Computed values

crystal  symmetry  system  method  result
KNaNiF4  #107  under uniaxial strain of +2% in the [110] direction, other dimensions fixed  PET-OMat-S+D3(BJ) (machine-learned potential)  energy relative to the unstrained cell 1.572 meV/atom; uniaxial stress, positive in tension 1.724 GPa
orthorhombic SrZrO3  #62  under uniaxial strain of -3% in the [010] direction, other dimensions fixed  PET-OMat-S+D3(BJ) (machine-learned potential)  energy relative to the unstrained cell 11.28 meV/atom; uniaxial stress, positive in tension -9.007 GPa
NbW3S7Se  #6  -0.75% [010] uniaxial strain  PBE+D3(BJ)  energy relative to the unstrained cell 0.709 meV/atom; uniaxial stress, positive in tension -1.663 GPa
PtS  #131  (001) biaxial strain, ε_∥ = +1.5%, ε_⊥ = 0  GGA-PBEsol  energy relative to the unstrained cell 6.882 meV/atom; mean in-plane stress, positive in tension 3.886 GPa